First-principles data

Calculations on tetragonal HfTmN₂ in P4/mmm, tetragonal with r2SCAN meta-GGA yield a bulk elastic modulus of 235 GPa.

With r2SCAN meta-GGA, we obtain for orthorhombic Sn₂Pd₂Ba₃ in Pbcm, orthorhombic a bulk elastic modulus of 42 GPa.

With r2SCAN meta-GGA, we obtain for Na2Nb4O11 in Cc a bulk elastic modulus of 132 GPa.

With r2SCAN meta-GGA, we obtain for orthorhombic Cd₂MgS₃ in Cmc2₁, orthorhombic a bulk elastic modulus of 60 GPa.